Calculated properties

formula; case; functional; remark; result
pristine AlN(10-10); "Cl atom (in CH3AlCl; bonded to Al, and to Al of the surface) of reacted AlMe2Cl (split into CH3AlCl (on Al and N) and CH3 (on Al)), at a coverage of 1.08/nm²"; HSE06 ΔSCF on r2SCAN+rVV10 geometries; "not checked against measurements; other products may be lower"; core-level Cl 2p3/2 binding-energy shift (relative to Cl bonded to Al in gaseous AlMe2Cl) -0.65 eV
bare, unpassivated (-111) surface of the monoclinic polymorph of ZrO2; Cl atom (bonded to Si, and to Zr of the surface) of intact adsorbed SiMe3Cl, at a coverage of 0.75/nm²; r2SCAN ΔSCF on r2SCAN+rVV10 geometries; "not checked against measurements; at best metastable, as a reacted form is lower"; "Cl 2p3/2 core-level shift vs. Si-bonded Cl in gaseous Me3SiCl -0.01 eV; initial-state part of the Cl 2p3/2 shift (relative to Cl bonded to Si in gaseous SiMe3Cl) 1.38 eV; final-state (screening) part of the Cl 2p3/2 shift (relative to Cl bonded to Si in gaseous SiMe3Cl) -1.39 eV"
bare Ru(0001); "Cl atom (in Cl4W; bonded to W) of the adsorbed product of the step WCl5 → WCl4* + Cl*, coverage 0.99 per nm²"; RPBE ΔSCF on r2SCAN+rVV10 geometries; "not checked against measurements; the product may have lower forms"; ΔBE(Cl 2p3/2) vs. Cl bonded to H in HCl(g) (adsorbate-free surface work function Φ added) -4.32 eV
hydroxylated monoclinic HfO2(-111), with 2.3 terminal OH and 2.3 bridging OH per nm²; "Cl atom (in Cl3Zr; bonded to Zr, and to Hf of the surface; Cl-Zr 2.61 Å, Cl-surface Hf 2.71 Å) of the adsorbed product of the step O-H* + ZrCl4 → O-ZrCl3* + HCl, coverage 0.76 per nm²"; HSE06 ΔSCF on r2SCAN+rVV10 geometries; "not checked against measurements; the product may have lower forms"; Cl 2p3/2 binding energy minus that of Cl bonded to Zr in gaseous ZrCl4 -2.50 eV
bare Si(100) p(2×2) surface with tilted dimers; "Cl atom (in Cl5Si2; bonded to Si; Cl-Si 2.07 Å; one of 4 alike) of reacted Si2Cl6 (split into Cl5Si2 (on Si) and Cl (on Si)), at a coverage of 0.85/nm²"; HSE06 ΔSCF on r2SCAN+rVV10 geometries; "not checked against measurements; other products may be lower"; Cl 2p3/2 binding energy minus that of Cl bonded to Si in gaseous Si2Cl6 -1.69 eV
Ir(111), with a quarter layer of O in fcc hollows (2×2); Cl atom (bonded to B) of intact adsorbed BCl3, coverage 0.98 per nm²; r2SCAN ΔSCF on r2SCAN+rVV10 geometries; "not checked against measurements; partly dissociated, with a bond stretched by over 18%; a bond of the surface opens"; "ΔBE(Cl 2p3/2) vs. Cl bonded to B in BCl3(g) (adsorbate-free surface work function Φ added) -2.72 eV; ΔBE_initial(Cl 2p3/2) vs. Cl bonded to B in BCl3(g), with Φ of the adsorbate-free surface added -0.83 eV; final-state contribution to the Cl 2p3/2 core-level shift relative to Cl bonded to B in gas-phase BCl3, with the work function of the adsorbate-free surface added -1.89 eV"
bare Mo(110) surface; "Cl atom (in Cl2Ti; bonded to Ti, and to Mo of the surface; one of 2 alike) of reacted TiCl4 (split into Cl2Ti (on Mo) and 2 × Cl (on Mo)), at a coverage of 0.89/nm²"; r2SCAN ΔSCF on r2SCAN+rVV10 geometries; "not checked against measurements; other products may be lower"; "ΔBE(Cl 2p3/2) vs. Cl bonded to Ti in TiCl4(g) (adsorbate-free surface work function Φ added) -2.40 eV; ΔBE_initial(Cl 2p3/2) vs. Cl bonded to Ti in TiCl4(g), with Φ of the adsorbate-free surface added -0.05 eV; final-state contribution to the Cl 2p3/2 core-level shift relative to Cl bonded to Ti in gas-phase TiCl4, with the work function of the adsorbate-free surface added -2.35 eV"
clean wurtzite ZnO(10-10); "Cl atom (in ClMoO2; bonded to Mo, and to Zn of the surface) of the adsorbed product of the step MoO2Cl2 → MoO2Cl* + Cl*, at a coverage of 0.75/nm²"; r2SCAN ΔSCF on r2SCAN+rVV10 geometries; "not checked against measurements; the product may have lower forms"; "Cl 2p3/2 binding energy minus that of Cl bonded to Mo in gaseous MoO2Cl2 -2.23 eV; Cl 2p3/2 BE shift, initial-state part (reference: Cl bonded to Mo in gas-phase MoO2Cl2) -0.81 eV; final-state contribution to the Cl 2p3/2 core-level shift relative to Cl bonded to Mo in gas-phase MoO2Cl2 -1.42 eV"
amorphous Si3N4 with 4.3 NH2 and 4.3 NH per nm²; "Cl atom (bonded to Si; accepting 2 H bonds from N; one of 2 alike) of intact adsorbed SiCl4, coverage 0.86 per nm²"; r2SCAN ΔSCF on r2SCAN+rVV10 geometries; "not checked against measurements; one small patch, and a learned potential made the glass; the surface is metastable, as it has a lower form; a bond of the surface opens"; "Cl 2p3/2 binding energy minus that of Cl bonded to Si in gaseous SiCl4 -4.74 eV; Cl 2p3/2 BE shift, initial-state part (reference: Cl bonded to Si in gas-phase SiCl4) -3.20 eV; final-state contribution to the Cl 2p3/2 core-level shift relative to Cl bonded to Si in gas-phase SiCl4 -1.54 eV"
bare (010) surface of NiSi (space group Pnma, b < a and b < c); "Cl atom (bonded to Mo, and to Si of the surface; one of 2 alike) of intact adsorbed MoOCl4, at a coverage of 0.89/nm²"; RPBE ΔSCF on r2SCAN+rVV10 geometries; "not checked against measurements; the thin slab distorts; the surface is metastable, as it has a lower form; at best metastable, as a reacted form is lower"; ΔBE(Cl 2p3/2) vs. Cl bonded to Mo in MoOCl4(g) (adsorbate-free surface work function Φ added) -2.14 eV
bare RuAl(110); "Cl atom (in Cl3MoO; bonded to Mo) of reacted MoOCl4 (split into Cl3MoO (on Al and Ru) and Cl (on Al and Ru)), coverage 1.00 per nm²"; r2SCAN ΔSCF on r2SCAN+rVV10 geometries; "not checked against measurements; other products may be lower"; "ΔBE(Cl 2p3/2) vs. Cl bonded to Mo in MoOCl4(g) (adsorbate-free surface work function Φ added) -3.08 eV; ΔBE_initial(Cl 2p3/2) vs. Cl bonded to Mo in MoOCl4(g), with Φ of the adsorbate-free surface added -1.19 eV; final-state contribution to the Cl 2p3/2 core-level shift relative to Cl bonded to Mo in gas-phase MoOCl4, with the work function of the adsorbate-free surface added -1.89 eV"
α-cristobalite SiO2(101) with 4.9 single silanols per nm²; "Cl atom (in C3H7Cl3MoO; bonded to Mo; accepting an H bond from O; one of 3 alike) of the adsorbed product of the step O-MoCl4* + iPrOH → O-MoCl3(OiPr)* + HCl (earlier: MoCl5 binds at O-H and loses Cl as HCl), coverage 0.61 per nm²"; HSE06 ΔSCF on r2SCAN+rVV10 geometries; "not checked against measurements; the product may have lower forms"; Cl 2p3/2 binding energy minus that of Cl bonded to H in gaseous HCl -2.91 eV
TiN(111) slab capped by a complete O plane in place of the next N plane, with one O–H bond per three capping O atoms; Cl atom (bonded to Ti of the surface) of adsorbed atomic Cl, at a coverage of 1.08/nm²; RPBE ΔSCF on r2SCAN+rVV10 geometries; "not checked against measurements; an idealized termination; a bond of the surface opens; the hole is probably overscreened in this small cell"; ΔBE(Cl 2p3/2) vs. Cl bonded to H in HCl(g) (adsorbate-free surface work function Φ added) -4.74 eV
hydroxylated α-Al2O3(0001), with 15.3 bridging OH per nm²; "Cl atom (bonded to Zn; accepting an H bond from O; one of 2 alike) of intact adsorbed ZnCl2, coverage 0.73 per nm²"; HSE06 ΔSCF on r2SCAN+rVV10 geometries; not checked against measurements; Cl 2p3/2 binding energy minus that of Cl bonded to Zn in gaseous ZnCl2 -3.61 eV
pristine GaAs(110); Cl atom (bonded to Ga of the surface) of reacted SiCl4 (split into Cl3Si (on As) and Cl (on Ga)), at a coverage of 0.74/nm²; r2SCAN ΔSCF on r2SCAN+rVV10 geometries; "not checked against measurements; other products may be lower"; "Cl 2p3/2 binding energy minus that of Cl bonded to Si in gaseous SiCl4 -3.84 eV; Cl 2p3/2 BE shift, initial-state part (reference: Cl bonded to Si in gas-phase SiCl4) -1.64 eV; final-state contribution to the Cl 2p3/2 core-level shift relative to Cl bonded to Si in gas-phase SiCl4 -2.20 eV"
pristine NiAl(110); Cl atom (bonded to Al) of intact adsorbed AlCl3, at a coverage of 1.08/nm²; r2SCAN ΔSCF on r2SCAN+rVV10 geometries; not checked against measurements; "ΔBE(Cl 2p3/2) vs. Cl bonded to Al in AlCl3(g) (adsorbate-free surface work function Φ added) -3.09 eV; ΔBE_initial(Cl 2p3/2) vs. Cl bonded to Al in AlCl3(g), with Φ of the adsorbate-free surface added -1.07 eV; final-state contribution to the Cl 2p3/2 core-level shift relative to Cl bonded to Al in gas-phase AlCl3, with the work function of the adsorbate-free surface added -2.02 eV"